First-principles data

When the (11-20) surface of YNbN2 (P63/mmc) (4.7 Å film) is calculated with r²SCAN, the E_vac − EF is 3.13 eV.

We ran TASK on MgNb2S4(001) surface (Pnnm) (8.4 Å thin film) and found that its calculated bandgap energy is 0.47 eV.

When the (110) surface of AgGaOS (P21/c) (9.2 Å film) is calculated with r²SCAN, the surface energy σ is 0.34 J/m².

When a (010) film of AlCu (approximately 8 Å thick, indexed in the ordered unit cell, with In on the outermost Al sites) is calculated with optB86b-vdW, the DOS within ~0.2 eV of EF is 0.420 states/eV per atom.

When Co7ReFe8 (I4/mmm) (closely spaced dopants) is calculated with r2SCAN+rVV10 (remark: doubtful: it includes the strain energy of another functional's geometry), the pairwise interaction energy ΔE_int (positive = repulsive) is -0.322 eV.

We ran r²SCAN on a neutral Ir-on-Ge antisite in half-Heusler NbIrGe (pure-element reservoirs, 48-atom supercell) and found that its defect formation energy is 3.74 eV.

We ran HSE06 on a (110) film of RhPt2Ni2Al5 (approximately 8 Å thick, indexed in the ordered unit cell, with Co on the outermost Pt sites) and found that its calculated bandgap energy is 0.00 eV.

When a sheet of Sn2S3Te (Pmc2_1) (layer count 1) is calculated with MACE-MPA-0 (machine-learned potential) (remark: doubtful: it includes the strain energy of another functional's geometry), the E_form is -0.28 eV atom⁻¹.

When Au4InSn2(010) surface (Pbam) (10.4 Å thin film) is calculated with r²SCAN, the DOS within ~0.2 eV of EF is 0.326 states/eV per atom.

We ran r²SCAN on SrMgLaIn (F-43m) and found that its DOS within ~0.4 eV of EF is 0.635 states/eV per atom.

We ran AM05 on BaMg2Au(11-20) surface (R3m) (7.2 Å thin film) (remark: doubtful: it includes the strain energy of another functional's geometry) and found that its surface energy σ is 0.78 J/m².

We ran LDA on a Sc substitutional on Ta in C15 TaCr2 (1/8 substitution) and found that its DOS within ~0.4 eV of EF is 0.937 states/eV per atom.

When ScAgSn(10-10) surface (P6_3mc) (15.8 Å thin film) is calculated with LDA (remark: doubtful: it includes the strain energy of another functional's geometry), the surface energy σ is 1.60 J/m².

When SrCaPtAu (F-43m) is calculated with HSE06, the calculated bandgap energy is 0.00 eV.

We ran PBEsol on NaLiO2 (P6_3/mmc) and found that its mean atomic volume is 10.2 Å3/atom.

When 14H-PbI2 (P3m1) is calculated with r2SCAN+rVV10, the E_form is -1.01 eV atom⁻¹. Measurements on PbI2 (P-3m1) find a formation enthalpy of -0.606 eV/atom (298 K).